Computed values

| Formula | Symmetry | Case | Theory | Remark | Formation energy [eV] |
|---|---|---|---|---|---|
| Ag2Al2La | P4/nmm | neutral silver vacancy (V_Ag) (5-fold site), 40-atom cell, from the pure elements | DFT (PBEsol) | - | 1.24 |
| Y4Ga3Al | Pmm2 | neutral Xe interstitial, 32-atom cell, from the pure elements | r2SCAN meta-GGA | - | 5.88 |
| Al2LaPt3 | Cmcm | neutral lanthanum vacancy (V_La), 24-atom cell, from the pure elements | HSE06 hybrid DFT | doubtful: it includes the strain energy of another functional's geometry | 4.92 |
| GeN2Zr3 | P63/mmc | neutral nitrogen-on-germanium antisite (N_Ge), 36-atom cell, from the pure elements | DFT (PBEsol) | - | 1.53 |
| Nb14ZnSn | P4/mmm | neutral Nb vacancy (site 3 of 5), 32-atom cell, from the pure elements | r2SCAN meta-GGA | - | 1.65 |
| Ti2W | I4/mmm | neutral tungsten vacancy (V_W), 27-atom cell, Ti-rich | HSE06 hybrid DFT | doubtful: it includes the strain energy of another functional's geometry | 2.46 |
| Mo3S5Se3V | P3m1 | neutral selenium vacancy (Vac_Se) (site 2 of 3), 36-atom cell, from the pure elements | mBEEF | doubtful: it includes the strain energy of another functional's geometry | 2.38 |
| Ta3W2 | I4/mmm | neutral tantalum-on-tungsten antisite (Ta_W), 25-atom cell, W-rich | r2SCAN meta-GGA | - | 0.43 |
| Au3Ga4La2Zn | P-4m2 | neutral gallium vacancy (V_Ga) (site 3 of 3), 30-atom cell, from the pure elements | r2SCAN meta-GGA | - | 1.80 |
| CdHgSSe | Pmn21 | neutral mercury-on-cadmium antisite (Hg_Cd), 32-atom cell, from the pure elements | DFT (PBEsol) | - | 0.77 |
| Au8In3 | C2/m | neutral gold vacancy (V_Au) (site 4 of 4), 33-atom cell, In-rich | r2SCAN meta-GGA | - | -0.14 |
| Co4Fe5Ni | P4/m | neutral iron vacancy (V_Fe) (next to 8 Co), 30-atom cell, from the pure elements | SOGGA | doubtful: it includes the strain energy of another functional's geometry | 1.96 |
| C3P2Ti5 | R-3m | neutral titanium vacancy (V_Ti) (site 3 of 3), 40-atom cell, from the pure elements | DFT (PBEsol) | - | 6.14 |
| Ga4N3P | I-42m | neutral nitrogen vacancy (V_N) (site 2 of 2), 32-atom cell, from the pure elements | SevenNet-0 (machine-learned potential) | - | 1.34 |
| In6P2AsSb3 | Pm | neutral Sb vacancy (site 3 of 3), 24-atom cell, from the pure elements | DFT-LDA | doubtful: it includes the strain energy of another functional's geometry | 2.18 |
| Pb5SSe7Sn3 | Pm | neutral tin self-interstitial (Sn_i), 32-atom cell, from the pure elements | PET-MAD-S 1.6 (machine-learned potential) | - | 2.02 |